Simulation summary

rev-vdW-DF2 run on clean W(110), band of the umbrella of CH3 bonded to Si and W (mixed with the antisymmetric deformation of CH3 bonded to Si and W; 2 modes per cell) at the reacting site after the step SiMe3(NMe2) → SiMe3* + NMe2*, 1.1 nm² cell (remark: such values missed their lab check in r2SCAN+rVV10; the product may have lower forms) finished: harmonic wavenumber (intensity-weighted mean) = 1302 cm-1
r2SCAN+rVV10 run on bare GaN(10-10), C atom (bonded to H, 2 C and Co; one of 5 alike) of intact adsorbed CoCp(CO)2, coverage 1.01 per nm² finished: bond length C-H = 1.08 Å, shortest bond length C-C = 1.42 Å, longest bond length C-C = 1.43 Å, bond length C-Co = 2.09 Å, height above the adsorbate-free surface's top heavy atom = 3.8 Å
DFT-HSE06 run on Si dangling bond back-bonded to three Si atoms near the HfO2/Si(001) interface, 0.7 Å into the Si from interface 2, the lower (001) face of Si against HfO2, total charge 0, reaction: Si-H + NH3 → Si-NH2 + H2 (remark: one path at one site in one model; an end point may not be fully relaxed; not checked against measurements) finished: energy of the initial state relative to the neutral passivated site alone and NH3 in the gas = -0.34 eV
DFT-HSE06 run on zircon-type hafnium(IV) silicate, P_{Si}-F_{O} pair, in its lowest form at each charge (remark: the pair may not be bound; not checked against measurements) finished: transition level above the valence band top at a hydrostatic volume change of -1.5% (+2/0) = 3.859 eV, transition level above the valence band top at a hydrostatic volume change of +1.5% (+2/0) = 3.845 eV, transition level above the valence band top at -2% biaxial strain in the (001) plane (+2/0) = 3.805 eV, transition level above the valence band top at +2% biaxial strain in the (001) plane (+2/0) = 3.898 eV, transition level above the valence band top at -1% strain under uniaxial stress along [100] in the most favourable orientation (+2/0) = 3.849 eV, transition level above the valence band top at +1% strain under uniaxial stress along [100] in the most favourable orientation (+2/0) = 3.872 eV
r2SCAN+rVV10 with HSE06 band edges run on ordered Mg0.5Zn0.5Se (No. 115), P_{Zn}, an ordered alloy (remark: a charge may not be stable) finished: highest stable charge = 3 e, lowest stable charge = -2 e
PBEsol on rescaled r2SCAN geometries run on copper (Cu) (No. 225), W–W solute pair (both atoms on Cu lattice sites), 108-site supercell, 4.42 Å apart, on lattice sites 4.37 Å apart, sharing 2 host neighbours (remark: the same calculation in r2SCAN missed its lab check on indium's pairs in Cu and Ag; the interaction reaches far, so further shells and periodic images may matter) finished: binding energy (positive if they attract) = 0.201 eV
DFT-HSE06 run on zinc monoxide (ZnO), Na_{Zn}-Cu_{Zn} pair, in its lowest form at each charge (remark: not checked against measurements) finished: change in formation energy at a hydrostatic volume change of -1.5% (charge -1, Fermi level at the valence band top) = 59 meV, change in formation energy at a hydrostatic volume change of +1.5% (charge -1, Fermi level at the valence band top) = -63 meV, change in formation energy at -2% biaxial strain in the (001) plane (charge -1, Fermi level at the valence band top) = 62 meV, change in formation energy at +2% biaxial strain in the (001) plane (charge -1, Fermi level at the valence band top) = -136 meV, change in formation energy at -1% strain under uniaxial stress along [100] in the most favourable orientation (charge -1, Fermi level at the valence band top) = -9 meV, change in formation energy at +1% strain under uniaxial stress along [100] in the most favourable orientation (charge -1, Fermi level at the valence band top) = -40 meV
PBEsol ΔSCF on r2SCAN+rVV10 geometries run on β-Si3N4(0001) slab terminated by 6.0 OH and 6.0 NH per square nanometer of surface, C atom (in C12H33HfN4; bonded to 2 H, N and C; one of 4 alike) of reacted Hf(NEtMe)4 (turned into C12H33HfN4 (with H from the slab, on O)), coverage 0.67 per nm² (remark: not checked against measurements; the surface is metastable, as it has a lower form; other products may be lower) finished: core-level C 1s binding-energy shift (relative to C bonded to 2 H, N and C in gaseous Hf(NEtMe)4) = 0.16 eV
r2SCAN+rVV10 run on lone Nb ad-atom on Ta(110) (remark: functionals disagree on its spin) finished: distance to the nearest Ta atom (at the easiest hop's saddle) = 2.54 Å, height above the clean surface's outermost atom (at the easiest hop's saddle) = 1.97 Å, Bader charge (at the easiest hop's saddle) = -0.01 e, magnitude of its Hirshfeld spin moment (at the easiest hop's saddle) = 1.56 μB
HSE06 on r2SCAN geometries run on interstitial W in amorphous Si3N4, charge +1, Fermi level at mid-gap, mean over cells' lowest sites (remark: not checked against measurements; a learned potential made the glass; the guest binds to a flaw of the glass in some cells; the glass settled further in some cells) finished: solution energy (against a free W atom) = -4.22 eV
DFT-HSE06 run on cubic Y2O3 (Ia-3), vacancy of Y next to interstitial H, charge -1, spin 1/2, on the Y site with 6 O at a mean 2.28 Å, about C1 symmetry (remark: this charge is never the stable one) finished: net spin on all the H atoms = 0.00 electrons, net spin on all the O atoms = 1.03 electrons, net spin on all the Y atoms = -0.03 electrons
DFT-HSE06 run on monoclinic zirconium(IV) oxide, H_{i}-La_{Zr} pair, charge -1, spin 1/2, about C1 symmetry, nucleus: Zr with 7 O at 2.04 to 2.26 Å, 3.34 Å from the atom with the most spin (remark: hardly checked against measurements for such a metal; this charge is never the stable one; much of the isotropic part may be the PAW potential's error; the isotropic part is numerically unsure by about 3 MHz; the orbital term is left out, and may be large; the isotropic part lacks core polarization) finished: isotropic ⁹¹Zr hyperfine coupling a = 10.2 MHz